antiparallel-stacked heterobilayer of SnS2 atop GaS with the stacking sequence AbbA BaC, sites lettered from the bottom, anions in capitals, strained to a common lattice
functional: rev-vdW-DF2
remark: not checked against measurements
electrostatic potential step (vacuum above minus below): -60.4 mV
interlayer shear mode of rigid layers: 16.8 cm-1
interlayer breathing mode of rigid layers: 32.0 cm-1

antiparallel bilayer of CdI2-type PbCl2 on InSe in AbbA CbA stacking, sites lettered from the bottom, anions in capitals, strained to a common lattice
functional: rev-vdW-DF2
remark: not checked against measurements
electrostatic potential step (vacuum above minus below): 77.8 mV
interlayer shear mode of rigid layers: 14.2 cm-1
interlayer breathing mode of rigid layers: 23.3 cm-1

bilayer of H-WSTe (S-W-Te from the bottom) on MoSe2 in AbA BcB stacking, sites lettered from the bottom, anions in capitals, strained to a common lattice
functional: optB86b-vdW
remark: not checked against measurements
electrostatic potential step (vacuum above minus below): 1304.5 mV
interlayer shear mode of rigid layers: 17.5 cm-1
interlayer breathing mode of rigid layers: 28.2 cm-1

antiparallel-stacked heterobilayer of PtS2 atop GaS with the stacking sequence AbbA BaC, sites lettered from the bottom, anions in capitals, strained to a common lattice
functional: HSE06-D3(BJ) on r²SCAN+rVV10 geometries
remark: not checked against measurements
electrostatic potential step (vacuum above minus below): -57.7 mV

two-layer vdW heterostructure stacked AbA CbC with MoSe2 beneath MoSSe (Se-Mo-S from the bottom), sites lettered from the bottom, anions in capitals, strained to a common lattice
functional: HSE06-D3(BJ) on r²SCAN+rVV10 geometries
remark: not checked against measurements
electrostatic potential step (vacuum above minus below): -766.3 mV

an antiparallel bilayer of PtS2 in AbC AcB stacking, under a vertical pressure of 1 GPa, sites lettered from the bottom, anions in capitals
functional: rev-vdW-DF2
remark: not checked against measurements
electrostatic potential step (vacuum above minus below): 123.4 mV
interlayer shear mode of rigid layers: 23.4 cm-1
interlayer breathing mode of rigid layers: 36.8 cm-1
mean electrostatic potential at the upper layer's atoms minus the lower's: 113.8 mV

bilayer 3R-WS2 with stacking sequence AbA-BcB from bottom to top, at +1% biaxial strain, sites lettered from the bottom, anions in capitals
functional: HSE06-D3(BJ) on r²SCAN+rVV10 geometries
remark: not checked against measurements
electrostatic potential step (vacuum above minus below): -50.6 mV

Janus S–W–Te monolayer (H-WSTe) placed S face down on single-layer WSe2 with the AbA CbC stacking pattern, sites lettered from the bottom, anions in capitals, strained to a common lattice
functional: rev-vdW-DF2
remark: not checked against measurements
electrostatic potential step (vacuum above minus below): 1313.3 mV
interlayer shear mode of rigid layers: 12.8 cm-1
interlayer breathing mode of rigid layers: 24.1 cm-1

a 5-layer stack of BN in Ab Ca Ac Cb Bc stacking, sites lettered from the bottom, anions in capitals
functional: HSE06-D3(BJ) on r²SCAN+rVV10 geometries
remark: not checked against measurements
electrostatic potential step (vacuum above minus below): 4.6 mV
out-of-plane 2D polarization (positive upward): 0.041 pC/m

stack of MoS2, WS2 and WS2 (bottom to top) in AbA BcB CbC stacking, sites lettered from the bottom, anions in capitals, strained to a common lattice
functional: HSE06-D3(BJ) on r²SCAN+rVV10 geometries
remark: not checked against measurements
electrostatic potential step (vacuum above minus below): -25.5 mV
out-of-plane 2D polarization (positive upward): -0.226 pC/m

4-layer MoS2 with AbA CaC AbA BcB stacking, sites lettered from the bottom, anions in capitals
functional: HSE06-D3(BJ) on r²SCAN+rVV10 geometries
remark: not checked against measurements
electrostatic potential step (vacuum above minus below): -51.2 mV
out-of-plane 2D polarization (positive upward): -0.453 pC/m

a 5-layer stack of WSe2 in AbA BcB AbA BaB AbA stacking, sites lettered from the bottom, anions in capitals
functional: HSE06-D3(BJ) on r²SCAN+rVV10 geometries
remark: not checked against measurements
electrostatic potential step (vacuum above minus below): 0.6 mV
out-of-plane 2D polarization (positive upward): 0.005 pC/m

bilayer of WSSe (Se-W-S from the bottom) on MoSSe (S-Mo-Se from the bottom) in AbA CbC stacking, sites lettered from the bottom, anions in capitals, strained to a common lattice
functional: rev-vdW-DF2
remark: not checked against measurements
electrostatic potential step (vacuum above minus below): 55.3 mV
interlayer shear mode of rigid layers: 10.3 cm-1
interlayer breathing mode of rigid layers: 27.1 cm-1

antiparallel bilayer of ZrS2 on H-MoTe2 in AbA CbA stacking, sites lettered from the bottom, anions in capitals, strained to a common lattice
functional: optB86b-vdW
remark: not checked against measurements; rough, as the gap is nearly or fully closed
electrostatic potential step (vacuum above minus below): -480.4 mV
interlayer shear mode of rigid layers: 19.9 cm-1
interlayer breathing mode of rigid layers: 34.5 cm-1

bilayer of PtSSe (S-Pt-Se from the bottom) on H-MoTe2 midway between AbA BaC and AbA CbA stacking, sites lettered from the bottom, anions in capitals, strained to a common lattice
functional: rev-vdW-DF2
remark: not checked against measurements
electrostatic potential step (vacuum above minus below): 320.7 mV

antiparallel bilayer of boron phosphide on WS2 in AbA Ba stacking, sites lettered from the bottom, anions in capitals, strained to a common lattice
functional: optB86b-vdW
remark: not checked against measurements
electrostatic potential step (vacuum above minus below): 93.5 mV
interlayer shear mode of rigid layers: 11.0 cm-1
interlayer breathing mode of rigid layers: 52.6 cm-1

bilayer of α-In2Se3-type Ga2Se3 (fourfold side down) in AbBcA AbBcA stacking, sites lettered from the bottom, anions in capitals
functional: HSE06-D3(BJ) on r²SCAN+rVV10 geometries
remark: not checked against measurements
electrostatic potential step (vacuum above minus below): -2625.9 mV

AbA BcB stacking state of parallel-aligned bilayer H-MoTe2, under a vertical pressure of 2 GPa, sites lettered from the bottom, anions in capitals
functional: HSE06-D3(BJ) on r²SCAN+rVV10 geometries
remark: not checked against measurements
electrostatic potential step (vacuum above minus below): -82.1 mV

two-quintuple-layer α-In2Se3 slab with stacking sequence AbBcA-BaCcB and both tetrahedral sides turned away from the van der Waals gap, under a vertical pressure of 2 GPa, sites lettered from the bottom, anions in capitals
functional: rev-vdW-DF2
remark: not checked against measurements; a layer's own planes slip at some shifts, so it may keep its form only by symmetry
electrostatic potential step (vacuum above minus below): 50.1 mV
interlayer shear mode of rigid layers: 18.0 cm-1
interlayer breathing mode of rigid layers: 31.4 cm-1
mean electrostatic potential at the upper layer's atoms minus the lower's: 50.6 mV

bilayer ZrSe2 stacked AbC AcB with one layer rotated in plane by 180°, under a vertical pressure of 1 GPa, sites lettered from the bottom, anions in capitals
functional: HSE06-D3(BJ) on r²SCAN+rVV10 geometries
remark: not checked against measurements
electrostatic potential step (vacuum above minus below): 64.3 mV

antiparallel bilayer of WSi2N4 on MoSi2N4 in AbBcBbA BaAcAaB stacking, sites lettered from the bottom, anions in capitals, strained to a common lattice
functional: optB86b-vdW
remark: not checked against measurements
electrostatic potential step (vacuum above minus below): 1.4 mV
interlayer shear mode of rigid layers: 22.4 cm-1
interlayer breathing mode of rigid layers: 31.9 cm-1

GaSe (3 ML, AbbA BccB CaaC stacking), sites lettered from the bottom, anions in capitals
functional: HSE06-D3(BJ) on r²SCAN+rVV10 geometries
remark: not checked against measurements
electrostatic potential step (vacuum above minus below): -30.6 mV
out-of-plane 2D polarization (positive upward): -0.271 pC/m

bilayer HfSe2 stacked AbC AcB with one layer rotated in plane by 180°, sites lettered from the bottom, anions in capitals
functional: optB86b-vdW
remark: not checked against measurements
electrostatic potential step (vacuum above minus below): 79.3 mV
interlayer shear mode of rigid layers: 11.8 cm-1
interlayer breathing mode of rigid layers: 27.0 cm-1
mean electrostatic potential at the upper layer's atoms minus the lower's: 67.6 mV

a parallel bilayer of SnSe2 on HfSe2 midway between AbC AbC and AbC BcA stacking, sites lettered from the bottom, anions in capitals, strained to a common lattice
functional: optB86b-vdW
remark: not checked against measurements
electrostatic potential step (vacuum above minus below): -44.5 mV

an antiparallel bilayer of GaSe-type AlS on H-MoTe2 midway between AbA BaaB and AbA CbbC stacking, sites lettered from the bottom, anions in capitals, strained to a common lattice
functional: rev-vdW-DF2
remark: not checked against measurements
electrostatic potential step (vacuum above minus below): 55.2 mV

WSSe/MoSe2 heterobilayer with AbA CaC stacking (WSSe on top, Se-W-S from bottom to top), sites lettered from the bottom, anions in capitals, strained to a common lattice
functional: optB86b-vdW
remark: not checked against measurements
electrostatic potential step (vacuum above minus below): -637.0 mV
interlayer shear mode of rigid layers: 16.4 cm-1
interlayer breathing mode of rigid layers: 27.8 cm-1

a bilayer of GaSe-type In2SSe (Se-In-In-S from the bottom) on InSe in AbbA AccA stacking, sites lettered from the bottom, anions in capitals, strained to a common lattice
functional: HSE06-D3(BJ) on r²SCAN+rVV10 geometries
remark: not checked against measurements
electrostatic potential step (vacuum above minus below): -182.1 mV

6-layer stack of InSe in AbbA BccB CaaC AbbA BccB CaaC stacking, sites lettered from the bottom, anions in capitals
functional: HSE06-D3(BJ) on r²SCAN+rVV10 geometries
remark: not checked against measurements; rough at this method's coarser settings
electrostatic potential step (vacuum above minus below): 4.9 mV
out-of-plane 2D polarization (positive upward): 0.043 pC/m

parallel-stacked SnS2 (top)/HfS2 (bottom) bilayer in the AbC AbC configuration, sites lettered from the bottom, anions in capitals, strained to a common lattice
functional: optB86b-vdW
remark: not checked against measurements
electrostatic potential step (vacuum above minus below): -45.8 mV
interlayer shear mode of rigid layers: 17.8 cm-1
interlayer breathing mode of rigid layers: 32.6 cm-1